Simulation summary

Crystal, Symmetry, System, Method, Change of the net moment by a vacancy [μB]
SnGeO4, P21/c, neutral O vacancy, r²SCANh, 0.00
Ti6WRh5, Cmmm, neutral Ti vacancy, DFT (r2SCAN), 0.00
WRu7, P-6m2, neutral Ru vacancy, DFT (r2SCAN), 0.00
tetragonal Cu4 Te4 Zr1, "I-42m, no. 121", neutral vacancy on the copper sublattice, DFT (r2SCAN), 0.00
trigonal Al1 Cd2 Sb1 Se2, "P3m1, no. 156", neutral vacancy on the selenium sublattice, r²SCAN+rVV10, 0.00
CdZnSe2, P-4m2, neutral Se vacancy, hybrid DFT (HSE06), 0.00
tetragonal Ag1 Al1 Se4 Sn1, "I-4, no. 82", neutral vacancy on the selenium sublattice, r²SCAN+rVV10, 0.00
tetragonal Au2 O8 Sr5, "I4/mmm, no. 139", neutral vacancy on the strontium sublattice, DFT (r2SCAN), 0.77
Sc3AgN, I4/mcm, neutral N vacancy, DFT (r2SCAN), 0.00
orthorhombic Cd1 Cs1 Se3 Y1, "Cmcm, no. 63", neutral vacancy on the selenium sublattice, r²SCAN+rVV10, 0.00
Zn2GeON2, P63mc, neutral N vacancy, DFT (r2SCAN), 1
cubic Bi1 Mg2 O4, "Fd-3m, no. 227", neutral vacancy on the oxygen sublattice, DFT (r2SCAN), 0.54